Calculated properties

Compound & Symmetry & Case & Functional & Remark & Result \\
\hline
ordered CaHf0.5Zr0.5O3 & C2/m, #12 & - & DFT-LDA & - & directional harmonic mean hole mass ⟨1/m_h*⟩⁻¹ 0.921 m_e; excess enthalpy over a mechanical mixture of Cmcm CaZrO3 and Cmcm CaHfO3 0.523 meV atom⁻¹ \\
Al2ZrO5 & Cmcm, #63 & - & DFT-LDA & - & theoretical min. direct gap 4.855 eV \\
MgCu2SnSe4 & I-4 & +1.5% shear strain between [110] and [001] & r2SCAN meta-GGA & - & theoretical electronic band gap 0.25 eV \\
SrLuSb & I4/mmm, #139 & - & MACE-MPA-0 (machine-learned potential) & without LO-TO splitting & top zone-centre optical mode 111 cm^-1 \\
PdPtF6 & R-3, #148 & uniaxial strain ε = -1% along [0001] & DFT (PBEsol) & - & electronic DOS in a window of about ±0.2 eV centered on the Fermi energy 1.168 states/eV per atom; strain energy per atom 0.163 meV atom⁻¹; stress along the uniaxial loading direction (positive for tension) -0.339 GPa \\
Pb4SnSTe4 & R-3m, #166 & under biaxial strain of +2% in the (10-10) plane, other dimensions fixed & r2SCAN meta-GGA & - & strain energy per atom 8.189 meV atom⁻¹; half-trace of the in-plane stress tensor (compression negative) 1.919 GPa \\
Ru2PtNi & Cmmm, #65 & (100) in-plane biaxial strain of +0.8% & HSE06 hybrid DFT & - & theoretical electronic band gap 0.00 eV \\
ScLu2AlO6 & C2/m, #12 & - & DFT (PBEsol) & - & directional harmonic mean hole mass ⟨1/m_h*⟩⁻¹ 1.202 m_e; Hill shear modulus 71.66 GPa; modulus of elasticity (Hill average) 190.3 GPa; ν (Hill average) 0.328; polycrystalline longitudinal elastic wave velocity v_l 5.989 km s⁻¹ \\
MnCo & Pm-3m & +3.6% biaxial strain in the (110) plane & r2SCAN meta-GGA & - & volumetric mass density 7.868 g/cm3; nearest-neighbor distance averaged over all atoms 2.452 Å; shortest Co–neighbor distance in the first coordination shell 2.452 Å; d_max from Co to its first coordination shell 2.549 Å; strain perpendicular to the (110) plane -2.358 % \\
ordered SrMgSe0.5S1.5 & Pmm2, #25 & - & DFT (PBEsol) & - & cell volume per atom 23.4 A^3/atom \\
Li4ZrS4 & I-42m & - & HSE06 hybrid DFT & without LO-TO splitting & top zone-centre optical mode 461 cm^-1 \\
MgBeAsH & P3m1, #156 & - & HSE06 hybrid DFT & - & E_f -0.31 eV per atom \\